Computed values

Q: What does OFR2 give for CuNiNa2As2 (P-6m2)?
A: The ΔE_f is -0.2 eV/atom.

Task: estimate the MS-PBEl result for PtZrSi2 (Cmcm) (remark: doubtful: it includes the strain energy of another functional's geometry).
Answer: ΔE_f -0.8 eV/atom

Task: estimate the r²SCAN result for CuAgCd10 (P4/mmm) (2 + 2 superlattice).
Answer: average DOS within approximately ±0.4 eV of the Fermi level 0.340 states/eV per atom

Task: estimate the PET-OMat-S (machine-learned potential) result for In2Mg4Rh3Pt3 (Pmma) (2/2 superlattice).
Answer: modulus of rigidity (Hill average) 53.09 GPa, modulus of elasticity (Hill average) 139.5 GPa, Voigt-Reuss-Hill Poisson ratio ν_VRH 0.314, polycrystalline longitudinal sound velocity 4.335 km s⁻¹, v_t (polycrystal) 2.256 km s⁻¹ and Debye characteristic temperature from elastic data 297.1 K

Q: What does r²SCAN give for rocksalt NbC (Fm-3m)?
A: The average DOS within approximately ±0.4 eV of the Fermi level is 0.352 states/eV per atom.

Q: What does LDA give for Ni2Au2Co (I4mm)?
A: The net magnetic moment μ is 0.5 μB per atom.

Task: estimate the r²SCAN result for HfTiFe4Al2 (P4/nmm) (2 + 2 superlattice).
Answer: average DOS within approximately ±0.4 eV of the Fermi level 0.799 states/eV per atom, spin polarization P close to the Fermi level -76.05 % and largest local spin magnetic moment μ_spin 0.968 μB

Q: What does HSE06 give for Au2SrBaSi2 (P-6m2) (4/4 superlattice) (remark: doubtful: it includes the strain energy of another functional's geometry)?
A: The ΔE_f is -0.6 eV/atom.